First-principles data

PET-MAD-S 1.6 (machine-learned potential) predicts that rhombohedral Mg2S2Te3Zn3 (space group No. 160) has a lowest zone-center optical phonon frequency (negative if imaginary) of 28.79 cm⁻¹, a mean phonon thermal conductivity κ_ph at a temperature of 300 K of 6.481 W/mK, a basal-plane (⊥ c) lattice thermal conductivity at T = 300 K of 7.496 W/mK and a Tr(κ_L)/3 at 300 K with zero isotopic mass variance of 6.666 W/mK.
PET-OMAD-S (machine-learned potential) gives tetragonal AgNaS (space group No. 129) a lowest zone-center optical phonon frequency (negative if imaginary) of 46.00 cm⁻¹.
GGA-PBEsol predicts that CdZnSi2As4 (space group I-4) (+2% biaxial strain in the (100) plane) has a lowest zone-center optical phonon frequency (negative if imaginary) of 58.29 cm⁻¹.
HSE06 hybrid DFT predicts that tetragonal Ta3Tl (space group No. 123) (at 3 gigapascals) has a lowest zone-center optical phonon frequency (negative if imaginary) of 113.3 cm⁻¹.
GGA-PBEsol predicts that TaTi3C4 (space group Pm-3m) has a lowest zone-center optical phonon frequency (negative if imaginary) of 216.4 cm⁻¹, an electron-phonon coupling constant λ of 0.374 and a mean free path l_e of conduction electrons at 300 K of 9.384 nm.
GAM gives orthorhombic Al5Nb3 (space group No. 65) a lowest zone-center optical phonon frequency (negative if imaginary) of 130.7 cm⁻¹.
GGA-PBEsol predicts that Mg3Sc2Au2Zn (space group P-4m2) has a lowest zone-center optical phonon frequency (negative if imaginary) of 41.78 cm⁻¹.
BEEF-vdW predicts that α-GeSe (space group No. 62) (under biaxial strain of -1.5% in the (001) plane) has a lowest zone-center optical phonon frequency (negative if imaginary) of 38.15 cm⁻¹.
PET-OMat-S (machine-learned potential) predicts that cubic CuInNiZr (space group No. 216) has a lowest zone-center optical phonon frequency (negative if imaginary) of 121.3 cm⁻¹.
GGA-PBEsol gives trigonal Mn2O6Zr (space group No. 162) (at 7.5 gigapascals) (remark: not the ground state) a lowest zone-center optical phonon frequency (negative if imaginary) of 202.1 cm⁻¹.
GGA-PBEsol predicts that Mg2ZrN2 (space group P-3m1) (-3% uniaxial strain along [0001]) has a lowest zone-center optical phonon frequency (negative if imaginary) of 181.6 cm⁻¹.
DFT-LDA gives CsCl-type RhIn (space group Pm-3m) (-3% biaxial strain in the (001) plane) a lowest zone-center optical phonon frequency (negative if imaginary) of 174.3 cm⁻¹.
MACE-MPA-0 (machine-learned potential) gives monoclinic Rb2S4ScY (space group No. 10) a lowest zone-center optical phonon frequency (negative if imaginary) of 59.63 cm⁻¹.
DFT-LDA gives gray antimony (Sb) ([1-100]–[0001] shear strain: +2.25%) a lowest zone-center optical phonon frequency (negative if imaginary) of 96.84 cm⁻¹.
rVV10 predicts that trigonal S5SeSn2Zr (space group No. 156) has a lowest zone-center optical phonon frequency (negative if imaginary) of 23.11 cm⁻¹.
GGA-PBEsol predicts that tetragonal Ag2GeLaSi (space group No. 107) (under biaxial strain of +2.4% in the (001) plane) has a lowest zone-center optical phonon frequency (negative if imaginary) of 64.94 cm⁻¹.